Computed values

According to PBEsol against the same mixture relaxed again, tetragonal YIn(AsO₄)₂ (I4̄m2) (compare: mixture) has a PBEsol energy relative to the mixture of competing phases of 42 meV/atom. According to PBEsol against the same mixture relaxed again, rhombohedral Ni₃Si₄ (R3̄m) (compare: mixture) has a PBEsol energy relative to the mixture of competing phases of 52 meV/atom. At the PBEsol against the same mixture relaxed again level, tetragonal Y₃HfIr₄ (P4/mmm) (compare: mixture) shows a PBEsol energy relative to the mixture of competing phases of 5 meV/atom. At the PBEsol against the same mixture relaxed again level, orthorhombic TaV₂C (Cmcm) (compare: mixture) shows a PBEsol energy relative to the mixture of competing phases of 40 meV/atom.